Calculated properties

We ran HSE06 on ScMoV4 [F-43m] (on the lattice of ScMoCr4) and found that its DOS within ~0.2 eV of EF is 1.395 states/eV per atom.

When Mn5Al [P4/mmm] is calculated with r²SCAN+SOC (remark: doubtful: the run may have ended in a false, metastable or unconverged electronic or spin state), the DOS within ~0.2 eV of EF is 0.725 states/eV per atom, the highest spin moment of any atom is 3.534 μB and the largest magnitude of the atomic orbital moment μL is 0.004 μB.

We ran r²SCAN+SOC on AuAg [Pmmn] and found that its DOS within ~0.2 eV of EF is 0.246 states/eV per atom and its average Fermi velocity is 11.68 10⁵ m/s.

When SrMg6Al2 [P4/mmm] is calculated with GGA-PBEsol, the DOS within ~0.2 eV of EF is 0.414 states/eV per atom.